DFT results

At the optB88-vdW//rev-vdW-DF2 level, MoOI4 adsorbed on Mo(321) (remark: the same calculation in rev-vdW-DF2 missed its lab check; some starts fell apart, so it may be short-lived) shows an adsorption energy, with more negative values meaning stronger binding of -8.22 eV and a formation energy relative to Mo(s), HI(g), H2O(g) and H2(g) of -9.56 eV.